DFT results

Within PBEsol, the (10-10) surface plane of Au5Cu (space group P-62m, no. 189) (12.7 Å thin film) is found to have a WF of 5.04 eV.

Within HSE06, the (110) surface plane of ScTi4Ir5 (space group P4/mmm, no. 123) (6.2 Å thin film) is found to have a WF of 4.42 eV.

The (100) surface plane of SrMgAg5 (space group I-4m2, no. 119) (10.8 Å thin film) was studied in HISS, where its WF equals 3.77 eV.

A (101) film of NbIr (about 9 Å thick) was studied in vdW-DF2, where its WF equals 4.34 eV.

Within MGGAC, the (100) surface plane of YPd2Au8 (space group C2/m, no. 12) (14.4 Å thin film) is found to have a WF of 4.66 eV.

The (010) surface plane of Fe2Pt3Al (space group Cmmm, no. 65) (5.8 Å thin film) was studied in r2SCAN, where its WF equals 4.91 eV.

The (11-20) surface plane of In2TeSe (space group R-3m, no. 166) (8.5 Å thin film) was studied in LDA (remark: doubtful), where its WF equals 4.46 eV.

Within HISS, the (11-20) surface plane of Ru4RhNi (space group P3m1, no. 156) (8.0 Å thin film) is found to have a WF of 4.35 eV.

Within r2SCAN, the (111) surface plane of VPd3 (space group Pm-3m, no. 221) (8.9 Å thin film) is found to have a WF of 4.61 eV.

The (100) surface of In3Sn (space group I4/mmm) (4.7 Å film) was studied in r2SCAN, where its WF equals 4.17 eV.

Within r2SCAN+SOC, the (110) surface of Ba4MgIn (space group P4/mmm) (9.0 Å film) is found to have a WF of 2.56 eV.

The (10-10) surface plane of Ca3Mg4 (space group P6_3/m, no. 176) (8.1 Å thin film) was studied in AM05, where its WF equals 1.85 eV.